DFT results

With SG4, we obtain for La3O4Cl in P4/mmm (remark: doubtful: the cell is unstable against strain in DFT) an elastic constant C11 of 147.1 GPa, an elastic constant C12 of 46.68 GPa, an elastic constant C13 of 17.05 GPa, an elastic constant C33 of 66.77 GPa and an elastic constant C44 of -7.92 GPa.